First-principles data

decomposition of SiBr2Cl* into SiBrCl* and Br* over the Mo/Si-terminated (110) facet of MoSi2 in its tetragonal phase; rev-vdW-DF2 (remark: this method missed its lab check); activation barrier from the adsorbed reactant: 0.25 eV
bond scission in SiH4* yielding SiH3* + H* on Si-terminated HfSi(210) (axes chosen so that b < c < a); rev-vdW-DF2 (remark: this method missed its lab check); activation barrier from the adsorbed reactant: 0.19 eV; energy of the transition state relative to the gas-phase reactant: -1.01 eV
CH3OH(ads) → CH2OH(ads) + H(ads) on Rh(111) with 1.3 nm⁻² of preadsorbed hexafluoroacetylacetonate, 1.57 nm² cell, hfac: hexafluoroacetylacetonate; r2SCAN+rVV10//rev-vdW-DF2 (remark: the same calculation in rev-vdW-DF2 missed its lab check on clean surfaces' barriers; the slab's lower magnetic state isn't used); activation barrier from the adsorbed reactant: 0.76 eV; reverse activation barrier from the separately adsorbed products: 0.79 eV
reaction Cu(P(CH3)3)(Cp)* → Cu(cyclo[CCHCHCHCH])(P(CH3)3)* + H* on Al-terminated θ-CuAl2(001) precovered with 3.3 (Cp) per nm², 1.83 nm² surface supercell; RPBE//rev-vdW-DF2 (remark: the surface itself rearranges; the layer rearranges into a higher form than its reference, and a lower one may exist; the search may have missed a lower arrangement of the layer; the reactant is unbound in this method, so this means little); activation barrier from the adsorbed reactant: 2.30 eV
loss of one H atom from adsorbed Si3H8 to the Si/Ti-terminated Ti5Si3(0001) surface, leaving SiH3SiHSiH3* and H*; r2SCAN+rVV10//rev-vdW-DF2 (remark: the same calculation in rev-vdW-DF2 missed its lab check; run without spin, with rev-vdW-DF2's change with spin added; the program warned about an electronic state; it probably has a faster way to split); activation barrier from the adsorbed reactant: 0.31 eV; energy of the transition state relative to the gas-phase reactant: -2.43 eV
reaction NiCp(NO)* → Ni(Cp)* + NO* on Ni/Si-terminated NiSi(111) precovered with 2.6 Si per nm², 1.16 nm² surface supercell; RPBE//rev-vdW-DF2 (remark: an adsorbed state may be short-lived); activation barrier from the adsorbed reactant: 0.05 eV
the reaction Si3H8* → SiH3SiH2SiH2* + H* on Si-terminated tetragonal WSi2(112) precovered with 4.8 CH3 per nm², 1.24 nm² cell; RPBE//rev-vdW-DF2 (remark: the reactant is unbound in this method, so this means little); activation barrier from the adsorbed reactant: 1.35 eV
loss of one H atom from adsorbed CH2CCHC to the Co/Si-terminated CoSi2(110) surface, leaving CH2CCC* and H*; r2SCAN+rVV10//rev-vdW-DF2 (remark: the same calculation in rev-vdW-DF2 missed its lab check); activation barrier from the adsorbed reactant: 0.99 eV
reaction AlI3* → AlI2* + I* on Al-terminated γ-TiAl(110) precovered with 17.5 Al per nm², 1.37 nm² surface supercell; r2SCAN+rVV10//rev-vdW-DF2 (remark: the same calculation in rev-vdW-DF2 missed its lab check on clean surfaces' barriers; the slab's lower magnetic state isn't used); activation barrier from the adsorbed reactant: 0.24 eV; energy of the transition state relative to the gas-phase reactant: -1.60 eV
reaction Ru(dmpd)2* → Ru(dmpd)* + dmpd* on Ru(0001) precovered with 1.3 dmpd per nm², 1.59 nm² cell, dmpd: 2,4-dimethylpentadienyl; optB88-vdW//rev-vdW-DF2 (remark: the same calculation in rev-vdW-DF2 missed its lab check on clean surfaces' barriers; the saddle is mainly another motion than the bond's breaking); activation barrier from the adsorbed reactant: 1.15 eV
reaction Ni(Me-amd)2* → Ni(CH3NC(CH3)NCH2)(Me-amd)* + H* on Al/Ni-terminated NiAl(110) precovered with 2.4 Me-amd per nm², 1.64 nm² cell, Me-amd: N,N'-dimethylacetamidinate; r2SCAN+rVV10//rev-vdW-DF2 (remark: the same calculation in rev-vdW-DF2 missed its lab check on clean surfaces' barriers; an adsorbed state may be short-lived); activation barrier from the adsorbed reactant: 1.08 eV
dissociation of adsorbed AlHF into AlH* and F* on Al-terminated Ni2Al3(10-11); rev-vdW-DF2 (remark: this method missed its lab check); activation barrier from the adsorbed reactant: 0.31 eV
reaction TiCpCl3* → TiCl3* + (Cp)* on Si-terminated C54-TiSi2(111) precovered with 13.9 H per nm², 1.36 nm² surface supercell; rev-vdW-DF2 (remark: this method missed its lab check on clean surfaces' barriers; the surface itself rearranges; may include a further rebuilding of the surface; the path may rise further; a lower path may have been missed; only an estimate, as no saddle converged); activation barrier from the adsorbed reactant: 1.97 eV; energy of the transition state relative to the gas-phase reactant: 1.39 eV
reaction OH* → H* + O* on Ru/Si-terminated CsCl-type RuSi(110) precovered with 10.3 O per nm², 0.97 nm² surface supercell; rev-vdW-DF2 (remark: this method missed its lab check on clean surfaces' barriers; the surface itself rearranges; the layer rearranges into a lower form than its reference; the layer has a lower arrangement that the search missed; counts from the reactant's rearranged layer; may include a further rebuilding of the surface; the barrier may be too low, as DFT didn't follow the whole path); activation barrier from the adsorbed reactant: 1.19 eV
surface reaction CH3OH* → CH3* + OH* on Ir(211) precovered with 1.6 (EtCp)/nm², 1.82 nm² surface supercell; optB88-vdW//rev-vdW-DF2 (remark: the same calculation in rev-vdW-DF2 missed its lab check on clean surfaces' barriers); activation barrier from the adsorbed reactant: 1.36 eV; reverse activation barrier from the separately adsorbed products: 2.43 eV; energy of the transition state relative to the gas-phase reactant: 0.54 eV
reaction Al(EtCp)Cl2* → AlCl2* + (EtCp)* on Al/Ir-terminated IrAl(110); RPBE//rev-vdW-DF2 (remark: an adsorbate's ring lies on the surface, and has nearly left its metal); activation barrier from the adsorbed reactant: 0.58 eV
decomposition of surface-bound CH3C(CH2)(CH3)NH2 to surface-bound CH3C(CH)(CH3)NH2 and hydrogen adatom on Co(0001); optB88-vdW//rev-vdW-DF2 (remark: the same calculation in rev-vdW-DF2 missed its lab check); activation barrier from the adsorbed reactant: 0.46 eV
elementary step Co(CH2CHCH2)(CO)3* → Co(CO)3* + CH2CHCH2* on CoSi(100) (Co/Si termination) precovered with 5.1 CH3 per nm², 1.56 nm² surface supercell; rev-vdW-DF2 (remark: this method missed its lab check on clean surfaces' barriers; the barrier may be too high, as the path starts above the reactants' lowest state); activation barrier from the adsorbed reactant: 1.70 eV; energy of the transition state relative to the gas-phase reactant: 0.48 eV; energy of the transition state less that on the clean surface, both relative to the gas: 1.32 eV
dissociation of adsorbed CHC to adsorbed C2 and H on Sc/Si-terminated ScSi(010) (unit cell with c < a < b); optB88-vdW//rev-vdW-DF2 (remark: the same calculation in rev-vdW-DF2 missed its lab check); activation barrier from the adsorbed reactant: 0.89 eV
reaction TiCp2(NH)* → TiCp2* + NH* on N/Ti-terminated TiN(100); RPBE//rev-vdW-DF2; activation barrier from the adsorbed reactant: 2.32 eV
the reaction HCl* → Cl* + H* on Ni-terminated δ-Ni2Si(100) (axes b < a < c) precovered with 2.9 PF3 per nm², 1.05 nm² cell; optB88-vdW//rev-vdW-DF2 (remark: the same calculation in rev-vdW-DF2 missed its lab check on clean surfaces' barriers); activation barrier from the adsorbed reactant: 0.12 eV; reverse activation barrier from the separately adsorbed products: 1.11 eV
the reaction SiCl4* → SiCl3* + Cl* on Si-terminated MnP-type RhSi(011) (axes b < a < c) precovered with 3.8 CH2CHCH2 per nm², 1.58 nm² cell; RPBE//rev-vdW-DF2 (remark: the layer rearranges into a lower form than its reference; counts from the reactant's rearranged layer; the top may be too high, as its layer is in a higher form than the reactant's; the barrier may be too low, as DFT didn't follow the whole path; the reactant is unbound in this method, so this means little); activation barrier from the adsorbed reactant: 2.85 eV
reaction Sc(Me-amd)Cp2* → Sc(Me-amd)(Cp)* + (Cp)* on Al/Sc-terminated Al3Sc(111) precovered with 6.9 CH3 per nm², 2.03 nm² cell, Me-amd: N,N'-dimethylacetamidinate; rev-vdW-DF2 (remark: this method missed its lab check on clean surfaces' barriers; only an estimate, as no saddle converged); activation barrier from the adsorbed reactant: 1.87 eV; energy of the transition state relative to the gas-phase reactant: 1.18 eV
elementary step AlCl3* → AlCl2* + Cl* on RhAl(110) (Al/Rh termination, CH2CHCH2 precoverage 3.0 nm⁻²), 1.01 nm² surface supercell; rev-vdW-DF2 (remark: this method missed its lab check on clean surfaces' barriers); activation barrier from the adsorbed reactant: 0.74 eV; energy of the transition state relative to the gas-phase reactant: -1.56 eV
reaction H2* → 2 H* on Al-terminated Al3Ta(110) precovered with 17.2 Al per nm², 1.4 nm² surface supercell; rev-vdW-DF2 (remark: this method missed its lab check on clean surfaces' barriers; a stray imaginary mode, so a lower structure may lie near); activation barrier from the adsorbed reactant: 1.14 eV
reaction Mo((CH3)3CN)2(N(CH3)2)2* → Mo((CH3)3CN)2(CH3NCH2)(N(CH3)2)* + H* on Si-terminated Mo3Si(110); rev-vdW-DF2 (remark: this method missed its lab check); activation barrier from the adsorbed reactant: 0.92 eV
Cp(ads) → cyclo[CCHCHCHCH](ads) + H(ads) on RuAl(110) (Al/Ru termination); r2SCAN+rVV10//rev-vdW-DF2 (remark: the same calculation in rev-vdW-DF2 missed its lab check; the slab's lower magnetic state isn't used); activation barrier from the adsorbed reactant: 0.50 eV
decomposition of surface-bound CHCHCHCHC to surface-bound CCHCHCHC and hydrogen adatom on Pt(111); RPBE//rev-vdW-DF2; activation barrier from the adsorbed reactant: 0.58 eV
loss of one H atom from adsorbed CH3CCH to the Hf/N-terminated HfN(100) surface, leaving CH2CCH* and H*; rev-vdW-DF2 (remark: this method missed its lab check); activation barrier from the adsorbed reactant: 1.13 eV; energy of the transition state relative to the gas-phase reactant: -0.52 eV
the reaction Al(CH3)2F* → Al(CH3)F* + CH3* on Al-terminated D023-ZrAl3(110); optB88-vdW//rev-vdW-DF2 (remark: the same calculation in rev-vdW-DF2 missed its lab check); activation barrier from the adsorbed reactant: 0.00 eV; energy of the transition state relative to the gas-phase reactant: -1.51 eV
the reaction CH4* → CH3* + H* on Al/Cu-terminated η2-CuAl(001) (axes b < c < a); r2SCAN+rVV10//rev-vdW-DF2 (remark: the same calculation in rev-vdW-DF2 missed its lab check); activation barrier from the adsorbed reactant: 1.44 eV; energy of the transition state relative to the gas-phase reactant: 1.29 eV